Computed values

PBE+D4 predicts that the (111) surface of fcc Au (film thickness 11.8 Å) has a vacuum work function of 5.26 eV. Experimentally, it has a work function of 5.26 eV (fcc, single crystal, (111) face). r²SCAN+D4 predicts that the (11-20) surface of Cd2SSe (P3m1) (8.6 Å film) has a valence band maximum below the vacuum level of 6.27 eV. DFT (PBE) gives the (11-20) surface of Al2AsGaP2 (P3m1, No. 156) (film thickness 3.9 Å) a surface formation energy of 0.60 J m-2. DFT (PBEsol) gives a neutral missing Nb atom (site 3 of 3) in MoNb (Cmm2, No. 35) (supercell size: 24 atoms, chemical potential limit: Nb-rich) an E_form of 3.67 eV. r2SCAN meta-GGA predicts that Tl2VCS (P-6m2) has an electronic DOS in a window of about ±0.4 eV centered on the Fermi energy of 0.241 states/eV per atom, a spin polarisation near the Fermi level of 50.34 % and a max. atomic spin moment m_s of 1.047 Bohr magnetons. DFT-LDA predicts that the (100) surface of β-NaFeO2-type MgN2Si (film thickness 8.0 Å) has a valence band maximum below the vacuum level of 5.08 eV. PBE+D3(BJ) predicts that the (11-20) surface of Cd2AsCl (P3m1) (4.5 Å film) has an EA of 3.59 eV. mBJ gives In replacing Mg in α-H2Mg (P42/mnm, No. 136) (1 out of 16) a total spin moment m_s of the cell of 0.999 Bohr magnetons and a max. atomic spin moment m_s of 0.369 Bohr magnetons.